{"compound": "diamond cubic Si", "space_group": "Fd-3m", "system": "Sn on Si's site next to interstitial C, charge -1, spin 1/2, about Cs symmetry, nucleus: Si with 1 C at 1.79 Å, 2 Si at 2.31 Å and 1 Sn at 2.62 Å, 2.67 Å from the atom with the most spin", "method": "DD-PBE0 on HSE06 geometries", "remark": "probably depends on the cell's size; the isotropic part lacks core polarization", "isotropic ²⁹Si hyperfine coupling a [MHz]": -45.1, "axial ²⁹Si hyperfine coupling b (A∥ = a + 2b) [MHz]": -1.51}